compound & symmetry & case & method & remark & energy of substitution [eV] \\
\hline
CaRhGe3 & I4mm & Mg substituting for Ca (Mg_Ca), 1 in every 5 substituted & r2SCAN meta-GGA & - & 2.3 \\
YAu4 & C2/m & Ag substituting for Au, 1 in 24 & optB88-vdW & doubtful: it includes the strain energy of another functional's geometry & 0.3 \\
Ni3AuO & Pm-3m & Ga substituting for Au (Ga_Au), 1 in every 7 substituted & r2SCAN meta-GGA & - & -0.9 \\
LiRhGa2 & Fm-3m & Pd substituting for Rh, 1 in 8 & DFT (PBEsol) & - & 0.0 \\
MgSc2Zr & P4/mmm & Ti substituting for Zr (Ti_Zr), 1 in every 8 substituted & HSE06 hybrid DFT & - & 0.4 \\
VPt3 & Pm-3m & Zn substituting for Pt, 1 in 24 & PET-OMat-S (machine-learned potential) & - & 0.1 \\
Ga4Al2P3As3 & Pm & Sn substituting for P (Sn_P) (site 1 of 3), 1 in every 6 substituted & r2SCAN meta-GGA & - & 2.6 \\
BaCu4Se3 & Cmcm & As substituting for Se (As_Se) (6-fold site), 1 in every 12 substituted & DFT (PBEsol) & - & 0.6 \\
Sn8Ge7Si & P1 & Al substituting for Ge (Al_Ge) (site 6 of 7), 1 in every 14 substituted & HSE06 hybrid DFT & - & -0.1 \\
Au5Sn & R32 & Mn substituting for Au (Mn_Au) (next to 9 Au and 3 Sn), 1 in every 20 substituted & r2SCAN meta-GGA & - & -0.6 \\
Pt4Cu2Al9 & P-1 & Ag substituting for Cu, 1 in 4 & DFT (PBEsol) & - & 0.5 \\
Mo2AlC & R3m & Mn substituting for Mo (Mn_Mo) (site 2 of 2), 1 in every 14 substituted & r2SCAN meta-GGA & - & 0.0 \\